Simulation summary

r²SCAN run on single Mo interstitial in densified amorphous SiO₂, defect charge 0, energetically preferred site of each cell, arithmetic mean over cells (remark: this method missed its lab check; the glass is a bond-switching model) finished: distance from Mo to its nearest atom = 1.99 Å
GGA-PBEsol run on Pt (space group Fm3̄m), Mo solute substituting for Pt at the 60° dislocation with Burgers vector 1/2⟨110⟩, b = 1/2⟨110⟩, line direction ⟨110⟩, slip plane (111), defect spacing of 8.3 Å along the line finished: distance from Mo to its nearest atom (at the core) = 2.66 Å, Löwdin charge of Mo (at the core) = 0.25 e, distance of its best site from the core's centre = 4.8 Å, excess Voronoi volume of its best site in the clean core = 2.7 %